Simulation summary

H2 on the methylcyclopentadienyl-modified Ru(0001) slab (initial MeCp surface density 2.5 per nm²), 1.59 nm² cell by r2SCAN+rVV10//rev-vdW-DF2 (remark: the same calculation in rev-vdW-DF2 missed its lab check on clean surfaces; an adsorbed state may be short-lived; it may split as it lands; the clean surface's cell may differ in width) -> change in adsorption energy from the clean surface (positive if weaker) 0.16 eV